Computed values

r²SCAN molecular dynamics gives the recoil ejection of F from the surface of dimerized Si(100) (2×1) carrying 2.5 F atoms/nm² on former OH sites of an adlayer of one OH and one H per dimer, with all OH lined up on one side of the row (kick along the outward normal to the F atom, which has 1 F-Si bond to the surface and lies 0.60 Å below the highest atom, 1.18 nm² cell at 0 K) (remark: this method missed its lab check on differences between elements' cohesive energies; from the kinematics of one elastic head-on hit from behind, so not a sputtering threshold) a minimum incident He ion energy to reach the recoil threshold of 11.7 eV, a minimum incident Ne ion energy to reach the recoil threshold of 6.70 eV, a minimum incident Ar ion energy to reach the recoil threshold of 7.67 eV, a minimum incident Kr ion energy to reach the recoil threshold of 11.1 eV, a minimum incident Xe ion energy to reach the recoil threshold of 15.2 eV and an electron beam energy at the knock-on threshold of 55.0 keV. r²SCAN molecular dynamics predicts that the recoil ejection of Cl from the surface of initially clean TiN(100) surface with Cl added to a coverage of 11.2 × 10¹⁴ cm⁻² (kick along the outward normal to the Cl atom, which has 1 Cl-Ti bond to the surface and is outermost, 0.71 nm² cell at 0 K) (remark: not checked against measurements; the fragment may still share charge with the slab where its flight was stopped; from the kinematics of one elastic head-on hit from behind, so not a sputtering threshold) has a minimum incident He ion energy to reach the recoil threshold of 9.04 eV, a minimum incident Ne ion energy to reach the recoil threshold of 3.57 eV, a minimum incident Ar ion energy to reach the recoil threshold of 3.31 eV, a minimum incident Kr ion energy to reach the recoil threshold of 3.95 eV, a minimum incident Xe ion energy to reach the recoil threshold of 4.92 eV and an electron beam energy at the knock-on threshold of 50.7 keV. r²SCAN molecular dynamics predicts that the recoil ejection of Cl from the surface of Si0.5Ge0.5(100)-(2×1), with one Cl on each dimer atom (kick 25° from the outward normal at a random open azimuth to the Cl atom, which has 1 Cl-Ge bond to the surface and is outermost, 1.22 nm² cell at 0 K) (remark: not checked against measurements; from the kinematics of one elastic head-on hit from behind, so not a sputtering threshold) has a minimum incident He ion energy to reach the recoil threshold of 12.2 eV, a minimum incident Ne ion energy to reach the recoil threshold of 4.83 eV, a minimum incident Ar ion energy to reach the recoil threshold of 4.48 eV, a minimum incident Kr ion energy to reach the recoil threshold of 5.34 eV, a minimum incident Xe ion energy to reach the recoil threshold of 6.66 eV and an electron beam energy at the knock-on threshold of 67.6 keV. r²SCAN molecular dynamics predicts that the recoil ejection of Cl from the surface of chlorinated monoclinic HfO2(-111), with 2.3 terminal Cl and 6.9 bridging Cl per nm² (kick 25° from the outward normal at a random open azimuth to the Cl atom, which has 1 Cl-Hf bond to the surface and is outermost, 1.31 nm² cell at 0 K) (remark: not checked against measurements; the fragment may still share charge with the slab where its flight was stopped; from the kinematics of one elastic head-on hit from behind, so not a sputtering threshold) has a minimum incident He ion energy to reach the recoil threshold of 16.0 eV, a minimum incident Ne ion energy to reach the recoil threshold of 6.32 eV, a minimum incident Ar ion energy to reach the recoil threshold of 5.87 eV, a minimum incident Kr ion energy to reach the recoil threshold of 7.00 eV, a minimum incident Xe ion energy to reach the recoil threshold of 8.73 eV and an electron beam energy at the knock-on threshold of 87.0 keV.